Ga1 Te1, two-dimensional structure, +0.5% biaxial strain in its plane | DFT-LDA | mean electron effective mass 0.28 m_e
orthorhombic Ge1 O2 Pb1 (Cmc2$_1$) | DFT-LDA | mean electron effective mass 0.40 m_e
wurtzite AlSb, +0.75% biaxial strain in the (0001) plane | DFT-LDA | mean electron effective mass 0.15 m_e; vs measured: unstrained AlSb (zincblende, F-43m): electron mass = 0.39 m_e (X minimum)
tetragonal O6 Pb1 Sr1 Ti2 (P4/mmm), on the lattice of SrPbSn2O6 | DFT (PBE) (remark: doubtful) | mean electron effective mass 0.69 m_e
rhombohedral As1 Cl1 Ga1 In1 (R3m) | DFT (r2SCAN) | mean electron effective mass 0.57 m_e
orthorhombic Cu1 Hg1 I4 Li1 (P222) | DFT (PBE) (remark: doubtful) | mean electron effective mass 0.28 m_e
Y2AlInN4 (I-4m2) | MS2 (remark: doubtful) | mean electron effective mass 0.40 m_e
HfZrO4 (R-3m), at 4.5 GPa | AM05 | mean electron effective mass 0.81 m_e
monoclinic Al2 As6 Ga3 In1 (Cm) | WC | mean electron effective mass 0.05 m_e
monoclinic Na2 O4 Si1 Zn1 (Pc) | DFT (PBE) | mean electron effective mass 0.42 m_e
GeSiO4 (F-43m) | DFT-LDA | mean electron effective mass 0.55 m_e
orthorhombic Cu1 F3 Li2 (Immm), at 4.5 GPa | r²SCAN+D3(BJ) | mean electron effective mass 0.73 m_e
trigonal C6 Ge1 Si5 (P3m1), on the lattice of PbSi5C6 | DFT-LDA | mean electron effective mass 0.46 m_e
trigonal ordered AlSb$_{0.5}$As$_{0.5}$ (P3m1) | r²SCAN+rVV10 | mean electron effective mass 0.14 m_e
CO2 (P6222) | AM05 | mean electron effective mass 1.19 m_e
tetragonal Ge1 O4 Zr1 (P$\bar{4}$m2) | DFT-LDA | mean electron effective mass 0.24 m_e
tetragonal Cs1 F4 Li1 Zn1 (P4/mmm) | DFT (PBEsol) | mean electron effective mass 0.52 m_e
monoclinic Ca4 O8 Pb1 Sn1 (P2/m), -3% biaxial strain in the (100) plane, other dimensions held | DFT (PBE) | mean electron effective mass 0.43 m_e
rhombohedral Na2 Nb1 O6 Ta1 (R$\bar{3}$), -3% uniaxial strain along [0001] | DFT-LDA | mean electron effective mass 0.48 m_e
trigonal ordered ZnS$_{0.5}$Te$_{0.5}$ (P3m1), -2.25% biaxial strain in the (11-20) plane, other dimensions held | DFT (PBEsol) (remark: doubtful: the gap is so narrow that the bands may be inverted) | mean electron effective mass 0.14 m_e
monoclinic ordered Ga$_{0.75}$Al$_{0.25}$N (Pm), at 15 GPa | PBEsol+D3 | mean electron effective mass 0.24 m_e
orthorhombic In2 N3 Y1 (Immm), on the lattice of YSc2N3 | DFT (PBE) | mean electron effective mass 0.12 m_e
orthorhombic In1 O4 P1 (Pnma) | DFT (r2SCAN) | mean electron effective mass 0.41 m_e
CaPbZrHfO6 (I-4), on the lattice of SrPbZrHfO6 | DFT (r2SCAN) (remark: doubtful) | mean electron effective mass 0.47 m_e
Mo4SSe7 (P3m1), +1.6% biaxial strain in the (0001) plane | PBE+D3(BJ) | mean electron effective mass 0.68 m_e
tetragonal perovskite BaTiO$_3$, +0.8% uniaxial strain along [001] | DFT (PBE) | mean electron effective mass 0.66 m_e; vs measured: BaTiO3 (P4mm): electron mass = 6.5 m_e (n-type)
zinc-blende GaAs (F-43m), -2.4% biaxial strain in the (001) plane, other dimensions held | GLLB-SC | mean electron effective mass 0.05 m_e; vs measured: unstrained GaAs (F-43m): electron mass = 0.067 m_e (bulk)
GaB5N6 (P-62m) | DFT-LDA | mean electron effective mass 0.96 m_e
Hf1 Se2, two-dimensional structure | LDA (VWN) | mean electron effective mass 0.29 m_e
MgTiGeO5 (Amm2), +2.4% biaxial strain in the (010) plane, other dimensions held | DFT (PBEsol) | mean electron effective mass 0.98 m_e
rhombohedral Be2 Cd3 S5 (R3m) | PBE+U | mean electron effective mass 0.20 m_e
Sc3In2AlN6 (C2/m), +3% biaxial strain in the (001) plane, other dimensions held | DFT (PBE) (remark: doubtful) | mean electron effective mass 0.61 m_e